DFT results

Within optB88-vdW, C20H14N2 [P-1] (at 3 GPa) is found to have a calculated lowest direct band-gap energy E_dir of 2.043 eV. Hg2SnSiP4 [C2] was studied in hybrid DFT (HSE06), where its calculated bandgap energy equals 1.24 eV. Mg2SnS4 [I-42m] was studied in SG4, where its frequency of the lowest Γ-point optical mode (negative values denote imaginary frequencies) equals 98.92 cm-1, its average electronic part of the relative permittivity equals 4.734, its mean long-wavelength refractive index equals 2.176 and its ne − no equals 0.055. Within DFT-PBEsol, vanadium nickel silicide (VNi4Si5) [#156] is found to have a near-Fermi-level density of states (DOS, window half-width ≈ 0.2 eV) of 0.460 states/eV per atom. Within OFR2, MnFe2Al3 [Cmmm] (at 8 GPa) is found to have a calculated bandgap energy of 0.00 eV. iron rhodium silicide (Fe3Rh4Si) [#139] was studied in DFT-PBEsol (remark: doubtful: it relaxed to a cell whose proportions differ from the given one's by over 8%), where its ΔHf equals -0.27 eV atom⁻¹. As1 Ru1 Se1 [#4] (+3% biaxial strain in the (001) plane) was studied in r2SCAN-L, where its strain energy equals 28.61 meV/atom and its average in-plane stress (tensile positive) equals 8.164 GPa. B4P2BiSb [P3m1] was studied in DFT (r2SCAN), where its calculated density equals 5.888 g/cm^3, its mean nearest-neighbour distance equals 2.068 Å, its unit-cell parameter a equals 3.495 Å, its unit-cell edge length c equals 11.62 Å and its Bi-site bond length averaged over the 4 nearest neighbours equals 2.267 Å. Br3 I1 Mg1 Rb2 [#71] (at 6 GPa) was studied in HLE17, where its calculated lowest direct band-gap energy E_dir equals 4.985 eV. hafnium aluminum germanide (HfAlGe) [#63] was studied in rMS-RPBEl, where its near-Fermi-level density of states (DOS, window half-width ≈ 0.2 eV) equals 0.429 states/eV per atom. Cd1 Mg1 S1 Se2 Zn1 [#1] (P1 order with 56% unlike pairs) was studied in DFT (r2SCAN), where its volume equals 24.6 Å³/atom. IrNi5 [P-62m] (-0.75% biaxial strain in the (0001) plane) was studied in DFT-PBEsol, where its relative change in the (0001) interplanar spacing equals 0.570 %. thallium nickel indium fluoride (TlNiInF6) [#149] was studied in DFT-PBEsol (remark: doubtful: two programs disagree under PBEsol), where its hole eff. mass (directional harmonic avg.) equals 6.000 m_0. ordered CoGa0.75Al0.25 [#166] (at 3 GPa) was studied in DFT (r2SCAN), where its volume equals 11.3 Å³/atom. Within PET-MAD-S 1.6 (machine-learned potential), S1 Sb2 Zn4 [#139] is found to have a ΔHf of 0.09 eV atom⁻¹. Cd1 Cu2 Se2 Si1 Te2 [#42] was studied in hybrid DFT (HSE06), where its calculated lowest direct band-gap energy E_dir equals 1.208 eV. Within hybrid DFT (HSE06), TaPt3 [Pm-3m] (+1% biaxial strain in the (110) plane) is found to have a calculated bandgap energy of 0.00 eV. Ba3 Cl2 O5 Tb2 [#139] was studied in DFT-PBEsol (remark: without LO-TO splitting), where its highest Γ-point phonon frequency equals 643 cm-1. titanium cadmium antimonide (Ti4CdSb) [#187] was studied in SevenNet-l3i5 (machine-learned potential), where its elastic constant C44 equals 17.21 GPa, its isotropic Poisson ratio (VRH) equals 0.394, its longitudinal sound velocity vl (polycrystalline) equals 4.891 km/s, its polycrystalline shear wave velocity equals 2.045 km/s and its Debye temperature ΘD from the average sound velocity equals 263.3 K. Cd3Be2Se5 [Imm2] was studied in hybrid DFT (HSE06), where its calculated lowest direct band-gap energy E_dir equals 2.172 eV. lutetium titanium tantalum oxide (LuTiTaO6) [#163] was studied in SevenNet-0 (machine-learned potential), where its elastic constant C44 equals 77.84 GPa, its isotropic Poisson ratio (VRH) equals 0.303, its longitudinal sound velocity vl (polycrystalline) equals 5.792 km/s, its polycrystalline shear wave velocity equals 3.080 km/s and its Debye temperature ΘD from the average sound velocity equals 444.5 K. Cu6AlGe [P4/mmm] (on the lattice of Cu6InGe) was studied in vdW-DF, where its near-Fermi-level density of states (DOS, window half-width ≈ 0.2 eV) equals 0.310 states/eV per atom. Within DFT-PBEsol, Ag2In2STe3 [C2] (at 1.5 GPa) is found to have a calculated bandgap energy of 0.17 eV. intermetallic Ru2CoAgAl6 [#38] (at 5 GPa) was studied in AM05, where its near-Fermi-level density of states (DOS, window half-width ≈ 0.2 eV) equals 0.361 states/eV per atom. intermetallic TaRhCu2Ni2 [#44] was studied in optB88-vdW, where its calculated bandgap energy equals 0.00 eV. Within DFT-PBEsol, zirconium nickel oxide (Zr3NiO) [#63] (-1% biaxial strain in the (001) plane) is found to have a near-Fermi-level density of states (DOS, window half-width ≈ 0.2 eV) of 0.650 states/eV per atom, a strain energy of 3.291 meV/atom and an average in-plane stress (tensile positive) of -3.301 GPa. Within DFT (r2SCAN), ordered Y3Sc0.5Ga0.5N4 [#10] (-1.5% biaxial strain in the (001) plane) is found to have an effective mass of electrons of 0.24 m_0. intermetallic Fe2CoMn3 [#10] (at 12 GPa) was studied in DFT-PBEsol, where its volume equals 9.8 Å³/atom. Within SevenNet-0 (machine-learned potential), Fe4 Ga1 Ir2 Ru2 Ti4 Zn3 [#42] (at 2 GPa) is found to have a volume of 13.4 Å³/atom. Within DFT (LDA), scandium tin silicide (Sc3Sn3Si2) [#189] (+5.4% shear strain between [1-100] and [11-20]) is found to have a near-Fermi-level density of states (DOS, window half-width ≈ 0.2 eV) of 0.496 states/eV per atom. Within DFT-PBEsol, lead cadmium tin sulfide (Pb2Cd2SnS5) [#107] (+1% biaxial strain in the (110) plane) is found to have a strain energy of 1.777 meV/atom and an average in-plane stress (tensile positive) of 1.330 GPa. carbon disulphide (CS2) [#60] (at 2 GPa) was studied in rVV10, where its calculated lowest direct band-gap energy E_dir equals 2.345 eV.